4H-SiC, substitutional vanadium impurity at the Si site complexed with a substitutional F impurity at the C site, 4H polytype, charge -1, spin 3/2, on the hexagonal site of Si and the quasi-cubic site of C, about Cs symmetry, nucleus: Si with 4 C at 1.84 to 1.91 Å, 3.17 Å from the atom with the most spin, mean of 2 alike; HSE06 (remark: the isotropic part lacks core polarization); principal ²⁹Si hyperfine value (smallest in size) -7.98 MHz; principal ²⁹Si hyperfine value (middle in size) -8.25 MHz; principal ²⁹Si hyperfine value (largest in size) -10.2 MHz